{"compound": "2H-BaNiO3", "space_group": "P63/mmc", "system": "Ir substituting for Ni, 1 in 6", "method": "hybrid DFT (HSE06)", "computed largest gap near EF [eV]": 1.822, "computed HOMO-LUMO gap [eV]": 1.822, "total magnetic moment per cell [μB]": 1, "maximum site-projected spin moment [μB]": 0.723}
{"compound": "cubic ZrCo4Cu", "space_group": "F-43m, #216", "system": "Au dopant on a Cu site (Au(Cu)), sublattice concentration 1/4", "method": "DFT-PBEsol", "electronic density of states near the Fermi level (within about 0.4 eV) [states/eV per atom]": 1.232, "electron spin polarization in an energy window around EF [%]": -58.20, "total magnetic moment per cell [μB]": 17.16, "maximum site-projected spin moment [μB]": 1.208}
{"compound": "tetragonal Np2Pt2In (100) surface", "space_group": "P4/mbm, #127", "system": "7.6 Å thin film", "method": "MACE-MPA-0 (machine-learned potential)", "γ_surf [J m-2]": 1.3}
{"compound": "tetragonal Be2SeTe (110) surface", "space_group": "I-42d, #122", "system": "11.4 Å thin film", "method": "hybrid DFT (HSE06)", "γ_surf [J m-2]": 0.5}
{"compound": "rhombohedral GaAl5Sb6", "space_group": "R3, #146", "system": "neutral antisite Sb on the Ga sublattice (Sb(Ga)), 48-atom simulation cell, with respect to the elemental phases", "method": "hybrid DFT (HSE06)", "ΔEf [eV]": 1.9}
{"compound": "rhombohedral Sn2Ge3Se2Te3", "space_group": "R3m, #160", "method": "DFT (LDA)", "computed largest gap near EF [eV]": 0.213, "computed HOMO-LUMO gap [eV]": 0.213}
{"compound": "tetragonal Mn2FeGaC", "space_group": "P4/mmm, #123", "method": "r²SCAN+rVV10", "electronic density of states near the Fermi level (within about 0.4 eV) [states/eV per atom]": 0.460, "electron spin polarization in an energy window around EF [%]": -27.85, "maximum site-projected spin moment [μB]": 3.107}
{"compound": "triclinic In5Al2Sb7", "space_group": "P1, #1", "method": "HISS", "computed largest gap near EF [eV]": 1.006, "computed HOMO-LUMO gap [eV]": 1.006}
{"compound": "rhombohedral La8Bi4SbTe3", "space_group": "R-3m, #166", "method": "r²SCAN+D4+SOC", "electronic density of states near the Fermi level (within about 0.4 eV) [states/eV per atom]": 0.430}
{"compound": "monoclinic Ti2V2C3 (001) surface", "space_group": "C2/m, #12", "system": "14.8 Å thin film", "method": "DFT-PBEsol", "work function [eV]": 3.7}
{"compound": "tetragonal HZO (HfZrO4)", "space_group": "I4_1md, #109", "system": "Sc dopant on a Hf site (Sc(Hf)), sublattice concentration 1/4", "method": "SCAN+rVV10", "remark": "doubtful: the cells may differ in a second way, such as a distortion that only some of them made, so their differences needn't come from the stated change", "maximum site-projected spin moment [μB]": 0.582}
{"compound": "monoclinic TaMoCuAl8", "space_group": "Cm, #8", "system": "neutral antisite Cu on the Al sublattice (Cu(Al)) (next to 8 Al, 1 Mo and 3 Ta), 33-atom simulation cell, with respect to the elemental phases", "method": "DFT-PBEsol", "ΔEf [eV]": 0.5}
{"compound": "Ruddlesden-Popper Sr3Fe2O6", "method": "PBEsol+DMFT", "remark": "not the ground state", "largest screened d-shell local moment in the paramagnetic phase [μB]": 4.630, "instantaneous d-shell moment (maximum over sites) [μB]": 4.665}
{"compound": "tetragonal Ta2MnRu (110) surface", "space_group": "P4/mmm, #123", "system": "4.3 Å thin film", "method": "DFT-PBEsol", "electronic density of states near the Fermi level (within about 0.2 eV) [states/eV per atom]": 0.935, "maximum site-projected spin moment [μB]": 0.000}
{"compound": "rhombohedral TiP2S6", "space_group": "R3, #146", "system": "neutral Ti vacancy (V(Ti)), cell size N_atoms = 36", "method": "DFT-PBEsol", "remark": "doubtful: the moment doesn't fit the electron count, so bands are partly filled on this k-mesh", "total magnetic moment per cell [μB]": 1.576, "maximum site-projected spin moment [μB]": 0.357}
{"compound": "rhombohedral AgLaO2", "space_group": "R-3m, #166", "method": "SevenNet-0 (machine-learned potential)", "bulk elastic modulus [GPa]": 86}
{"compound": "Cu2ZnSnS4", "space_group": "I-42m", "system": "Re substituting for Sn, 1 in 5", "method": "DFT (r2SCAN)", "ΔE_sub [eV]": 1.6}
{"compound": "Zr3Pt3ZnAl2", "system": "(010) slab, approximately 12 Å in thickness, {10-10}-oriented with respect to the parent hexagonal axes", "method": "DFT-PBEsol", "electronic density of states near the Fermi level (within about 0.2 eV) [states/eV per atom]": 0.712}
{"compound": "MgCdTe2", "space_group": "C2/m", "system": "(010) surface, 10.5 Å film", "method": "DFT (LDA)", "remark": "doubtful", "electronic density of states near the Fermi level (within about 0.2 eV) [states/eV per atom]": 0.273}
{"compound": "cubic Ir6Al2B", "space_group": "Fm-3m, #225", "method": "rMS-RPBEl", "remark": "doubtful: it includes the strain energy of another functional's geometry", "ΔEf [eV per atom]": -0.4}
{"compound": "Ba2Zn4Ga3Ge", "space_group": "C222", "system": "Cd substituting for Ga (5-fold site), 1 in 9", "method": "DFT-PBEsol", "electronic density of states near the Fermi level (within about 0.4 eV) [states/eV per atom]": 0.450}
{"compound": "triclinic scandium thiophosphate (ScPS4)", "space_group": "P-1, #2", "method": "r²SCAN+D3(BJ)", "cell volume per atom [Å³/atom]": 22}
{"compound": "monoclinic Sr3Cu2Ga7", "space_group": "C2/m, #12", "system": "Mn dopant on a Cu site (Mn(Cu)), sublattice concentration 1/6", "method": "DFT (r2SCAN)", "electronic density of states near the Fermi level (within about 0.4 eV) [states/eV per atom]": 0.367, "electron spin polarization in an energy window around EF [%]": -3.07, "total magnetic moment per cell [μB]": 4.131, "maximum site-projected spin moment [μB]": 3.975}
{"compound": "rhombohedral Ba2AgSi (11-20) surface", "space_group": "R3m, #160", "system": "4.6 Å thin film", "method": "r²SCAN+SOC", "remark": "doubtful: it includes the strain energy of another functional's geometry", "γ_surf [J m-2]": 0.5}
{"compound": "fluorite-type PtSn2", "system": "Nb dopant on a Pt site (Nb(Pt)), sublattice concentration 1/8", "method": "DFT (r2SCAN)", "remark": "doubtful", "ΔE_sub [eV]": 2.4}
{"compound": "CsKH2Br4", "space_group": "I422", "method": "DFT-PBEsol", "me* [m_0]": 0.35}
{"compound": "cubic Nb3Al2C", "space_group": "P4_132, #213", "system": "P dopant on a C site (P(C)), sublattice concentration 1/4", "method": "hybrid DFT (HSE06)", "computed HOMO-LUMO gap [eV]": 0.000}
{"compound": "trigonal Y2Cu6Al", "space_group": "P-3m1, #164", "system": "Sc dopant on an Y site (Sc(Y)), sublattice concentration 1/6", "method": "DFT-PBEsol", "ΔE_sub [eV]": 0.2}
{"compound": "tetragonal ZrPt2Ag", "space_group": "I4/mmm, #139", "system": "Cu dopant on a Pt site (Cu(Pt)), sublattice concentration 1/16", "method": "hybrid DFT (HSE06)", "electronic density of states near the Fermi level (within about 0.4 eV) [states/eV per atom]": 0.301}
{"compound": "orthorhombic CsRbNiCl5", "space_group": "Imm2, #44", "method": "DD-r²SCANH", "total magnetic moment per atom [Bohr magnetons per atom]": 0.1}
{"compound": "triclinic MgHgSe2", "space_group": "P1, #1", "system": "neutral Hg vacancy (V(Hg)) (site 1 of 2), cell size N_atoms = 32", "method": "DFT (r2SCAN)", "computed largest gap near EF [eV]": 1.210, "computed HOMO-LUMO gap [eV]": 1.210}
{"compound": "tetragonal AgIn4 (110) surface", "space_group": "I4/m, #87", "system": "14.6 Å thin film", "method": "mTASK", "remark": "doubtful: the k-mesh, or the interpolation on it, may be too coarse", "electronic density of states near the Fermi level (within about 0.2 eV) [states/eV per atom]": 0.394}